Calculated properties

r2SCAN run on MgAgZn (P-6m2) finished: V_zz(Zn) = 6.09 ×10²¹ V/m², asymmetry parameter η of the Zn EFG tensor = 0.00, magnitude of C_Q(Zn) = 18.0 MHz, highest Zn NQR frequency = 5.39 MHz
r2SCAN+U run on Ag2Cu3Cl8 (C2/m) finished: V_zz(Ag) = 4.87 ×10²¹ V/m², asymmetry parameter η of the Ag EFG tensor = 0.84
r2SCAN+U+rVV10 run on K2InVI6 (R3) finished: V_zz(In) = 1.01 ×10²¹ V/m², asymmetry parameter η of the In EFG tensor = 0.54, magnitude of C_Q(In) = 18.9 MHz, highest In NQR frequency = 3.07 MHz, V_zz(V) = -0.069 ×10²¹ V/m², asymmetry parameter η of the V EFG tensor = 0.98
r2SCAN run on antiperovskite Mg3PN finished: V_zz(Mg) = -4.98 ×10²¹ V/m², asymmetry parameter η of the Mg EFG tensor = 0.00, magnitude of C_Q(Mg) = 24.0 MHz, highest Mg NQR frequency = 7.20 MHz, V_zz(P) = 0.00 ×10²¹ V/m², V_zz(N) = 0.00 ×10²¹ V/m²
r2SCAN run on Ta2NiAl3 (R-3m) finished: V_zz(Ta) = -6.60 ×10²¹ V/m², asymmetry parameter η of the Ta EFG tensor = 0.00, magnitude of C_Q(Ta) = 506 MHz, highest Ta NQR frequency = 108 MHz, V_zz(Ni) = -0.05 ×10²¹ V/m², asymmetry parameter η of the Ni EFG tensor = 0.00
r2SCAN+U run on CuMg14FeO16 (Pmmm) finished: V_zz(Cu) = 9.99 ×10²¹ V/m², asymmetry parameter η of the Cu EFG tensor = 0.65, magnitude of C_Q(Cu) = 53.1 MHz, highest Cu NQR frequency = 28.4 MHz, V_zz(Fe) = 9.31 ×10²¹ V/m², asymmetry parameter η of the Fe EFG tensor = 0.15
r2SCAN run on Y4In3Al (P4/mmm) finished: V_zz(Al) = 0.08 ×10²¹ V/m², asymmetry parameter η of the Al EFG tensor = 0.00, magnitude of C_Q(Al) = 0.296 MHz, highest Al NQR frequency = 0.089 MHz
r2SCAN run on Sc5Ni4Pd (P4/mmm) finished: V_zz(Pd) = -0.81 ×10²¹ V/m², asymmetry parameter η of the Pd EFG tensor = 0.00, magnitude of C_Q(Pd) = 12.9 MHz, highest Pd NQR frequency = 3.87 MHz
r2SCAN+U run on LiTl2Pu3O12 (C2/m) finished: V_zz(Li) = 0.031 ×10²¹ V/m², asymmetry parameter η of the Li EFG tensor = 0.11, magnitude of C_Q(Li) = 0.030 MHz, highest Li NQR frequency = 0.015 MHz, V_zz(Tl) = 6.95 ×10²¹ V/m², asymmetry parameter η of the Tl EFG tensor = 0.18
r2SCAN run on Ba7Ru4O15Br2 (R-3m) finished: V_zz(Br) = 0.01 ×10²¹ V/m²
r2SCAN run on HoPaN2Se (I4mm) finished: V_zz(Se) = -3.46 ×10²¹ V/m², asymmetry parameter η of the Se EFG tensor = 0.00
r2SCAN+U run on Ba2CoMnAl2F14 (C2/c) finished: V_zz(Al) = -0.81 ×10²¹ V/m², asymmetry parameter η of the Al EFG tensor = 0.24, magnitude of C_Q(Al) = 2.87 MHz, highest Al NQR frequency = 0.852 MHz